Simulation summary

crystal; symmetry; system; theory; remark; bulk modulus [GPa]
monoclinic Cd₂Pb₂Sb₃P; C2; -; PET-MAD-S 1.6 (machine-learned potential); -; 41
trigonal AlBN₂; P3m1; -; PBEsol; -; 253
hexagonal HfPdNiAl; P6̄m2; -; PET-OMat-S (machine-learned potential); -; 151
tetragonal V₂FePt₅; P4̄m2; -; MACE-MPA-0 (machine-learned potential); -; 232
Sr2Zr3O8; C2/m; -; PBEsol; -; 114
Cu3AsSeS3; Amm2; -; MACE-MPA-0 (machine-learned potential); -; 60
orthorhombic Co₅Ag₃; Pmm2; -; PET-OMat-S (machine-learned potential); -; 132
orthorhombic CuCd₂GaTe₄; Pmn2₁; -; PET-OMat-S (machine-learned potential); -; 41
trigonal Sr₄TaNbO₉; P3c1; -; PET-OMat-S (machine-learned potential); -; 95
orthorhombic Ca₃NbN₃; Cmcm; -; PBEsol; -; 86
monoclinic Ba₂Pd₂Ag; C2/c; using the Sr₂Pd₂Ag cell parameters; MACE-MPA-0 (machine-learned potential); -; 60
Na2TlInI4; Imma; -; PET-MAD-S 1.6 (machine-learned potential); -; 16
orthorhombic Hf₆MoCu; Pmmm; -; r2SCAN; -; 118
orthorhombic LiO₂I; Cmcm; -; LDA; doubtful: it relaxed to a cell whose proportions differ from the given one's by over 8%; 58
monoclinic TiRh₂Al₅; P2/m; -; MACE-MPA-0 (machine-learned potential); -; 141
orthorhombic InAl₂P₂As; Imm2; -; PET-OMAD-S (machine-learned potential); -; 72
tetragonal MoIrRu₃Ni₃; P4̄m2; -; r2SCAN; -; 291
rhombohedral Sc₈TiP₆; R3̄; under an applied pressure of 1.5 GPa; r2SCAN; -; 79
CdFe2O4; Imma; -; PBEsol; -; 164
rhombohedral BaTl₂Se₂O₈; R3̄m; -; HISS+SOC; -; 27
monoclinic Sn₂InTe₄; P2/m; -; HSE06; -; 34
tetragonal La₄Ni₆Pt₂SiGe₇; I4̄2m; -; r2SCAN; -; 126
tetragonal Na₅CoSeO₂; P4/mmm; -; PBEsol; -; 37
rhombohedral BaB₂GeO₆; R3̄; -; PBEsol; -; 120
tetragonal Ir₂PtPd; P4/mmm; -; PBEsol; -; 313
SbS; P63/mmc; -; PBEsol; -; 74
tetragonal YLuK₂F₈; P4/mmm; -; SevenNet-0 (machine-learned potential); -; 65
Cs4CdZnSn2; C2/m; -; r2SCAN; -; 12
Au2SnSb; P4/mmm; -; SevenNet-l3i5 (machine-learned potential); -; 75
tetragonal MoCu₂; I4/mmm; -; PBEsol; -; 205
CaLu2TiP4; P2/m; -; MACE-MPA-0 (machine-learned potential); -; 87
CsNaMgCdBi2; Pmm2; -; MACE-MPA-0 (machine-learned potential); -; 16